LaScTe (P4/nmm, No. 129) by GGA-PBEsol -> second-order elastic constant C$_{44}$ 28.45 GPa, orientationally averaged unscreened plasma frequency 2.921 eV, intraband plasma energy for polarisation parallel to the basal plane 3.192 eV, unscreened plasma frequency along c 2.288 eV, bulk resistivity × MFP, directional mean 21.08 10⁻¹⁶ Ω m², ρ$_{0λ}$ within the basal plane 18.24 10⁻¹⁶ Ω m²
BaRuIrAs$_{2}$ (I$\bar{4}$m2, No. 119) by PET-OMAD-S (machine-learned potential) (remark: without LO-TO splitting) -> ω$_{max}$(Γ) 262 cm⁻¹
ordered Cd$_{0.5}$Hg$_{0.25}$Zn$_{0.25}$Te (Pmm2, No. 25) by HSE06 hybrid DFT -> calculated bandgap energy 1.13 eV
TaPt$_{2}$Cu (I4/mmm, No. 139) by GGA-PBEsol -> bulk modulus 265 GPa